First-principles data

| Crystal | Symmetry | System | Theory | Remark | Result |
|---|---|---|---|---|---|
| CsLuSc2Zr2N6 | P-3m1, no. 164 | - | DFT (r2SCAN) | - | calculated bandgap energy 0.95 eV |
| Sc7IrMo8O32 | P2, no. 3 | - | r2SCAN+U | - | enthalpy of formation -2.63 eV per atom |
| CoPtH | P4/mmm, no. 123 | - | DFT (r2SCAN) | - | B0 199 GPa |
| Gd6WO12 | R-3 | (0001) surface | DFT (r2SCAN) | on (0001), nearest to Gd and O | r2SCAN H2* dissociation barrier 0.79 eV; DFT-r2SCAN reaction barrier for H2 dissociation starting from the free molecule and clean surface 0.69 eV; dissociative chemisorption energy of H2 with fragments on neighbouring sites at the r²SCAN level 0.68 eV; H2 dissociation TS energy (r2SCAN) 0.69 eV |
| BeCrV2B2O12 (001) surface | C2, no. 5 | - | band alignment in G0W0 (on r2SCAN's bands) | from the mean of two faces 0.6 eV apart | IP (G0W0) 9.96 eV; electron affinity χ of the lowest-energy surface from G_0W_0 5.69 eV |
| RbLi2Bi2SbTe3Se3 | C2/m | (001) surface | HSE06, as a correction to r2SCAN+rVV10 | - | HSE06 ionization potential of the most stable surface 2.17 eV; HSE06 electron affinity 0.71 eV |
| Cs2RbBi2Ta3O12 | C2/m | - | r2SCAN+rVV10 | - | enthalpy of formation -2.44 eV per atom |
| Hf5Ge4 (101) surface | Pnma, no. 62 | - | the study of adsorption in HSE06 (starting from r2SCAN's structures) | - | hybrid-DFT (HSE06) adsorption energy for *H -1.29 eV |